Computed values

r2SCAN run on amorphous InGaZnO₄, In atom (bonded to 5 O; 3.13 Å from the defect) at an O vacancy holding one H (charge +1; as H on metal; the missing O was bonded to 3 In; nearest metals In at 2.0 Å, In at 2.1 Å, In at 2.3 Å, Zn at 3.1 Å and In at 3.1 Å) (remark: not checked against measurements; a learned potential made the glass; without the cell's charged background, about 0.2 eV higher per unit of positive charge; with the core hole its sign may differ) finished: initial-state In 1s binding-energy shift (relative to its element's mean in the defect-free film) = -0.22 eV, initial-state In 1s binding-energy shift (relative to the same atom without the defect) = -0.05 eV